Simulation summary

Calculations on Zr2TiPtSi4 (space group Pm, monoclinic) (-3% biaxial strain in the (001) plane) with DFT-PBEsol yield a volume of 16.0 Å³/atom.